DFT results

(0001) surface of AlN with three fluorine atoms for every four outermost aluminum atoms, surface F atom (bonded to Al; 0.1 Å below the adsorbate-free surface's top heavy atom; one of 5 alike) beside intact adsorbed HNMe2, at a coverage of 1.00/nm²
functional: HSE06 ΔSCF on r²SCAN+rVV10 geometries
remark: its lab check passed, but had no case like this; the slab has an unscreened polarization field; the slab's own field lowers the top's lines by roughly 0.55 eV against the substrate's; a bond of the surface opens
EB(F 1s) (adsorbate-free surface E_vac = 0, calibrated to one experimental line): 690.41 eV

wurtzite ZnO(10-10) fluorinated to 11.9 F/nm², F atom (bonded to Mo; one of 3 alike) of intact adsorbed MoF6, at a coverage of 0.75/nm²
functional: HSE06 ΔSCF on r²SCAN+rVV10 geometries
remark: its lab check passed, but had no case like this; the surface is metastable, as it has a lower form; partly dissociated, with a bond stretched by over 18%; at best metastable, as a reacted form is lower; a bond of the surface opens; less sure, as electrons probably drifted into a level that the hole pulls down
EB(F 1s) (adsorbate-free surface E_vac = 0, calibrated to one experimental line): 691.84 eV

clean (001)-oriented monoclinic HfO2 surface, F atom (bonded to Xe) of intact adsorbed XeF2, at a coverage of 0.95/nm²
functional: HSE06 ΔSCF on r²SCAN+rVV10 geometries
remark: its lab check passed, but had no case like this; the surface is metastable, as it has a lower form; at best metastable, as a reacted form is lower; less sure, as electrons probably drifted into a level that the hole pulls down
EB(F 1s) (adsorbate-free surface E_vac = 0, calibrated to one experimental line): 690.69 eV

ZrO2(-111) (monoclinic, hydroxylated, bridging OH at 4.5 nm⁻²), F atom (bonded to C; one of 2 alike) of intact adsorbed hexafluorobutadiene, at a coverage of 0.75/nm²
functional: HSE06 ΔSCF on r²SCAN+rVV10 geometries
remark: its lab check passed, but had no case like this
EB(F 1s) (adsorbate-free surface E_vac = 0, calibrated to one experimental line): 693.09 eV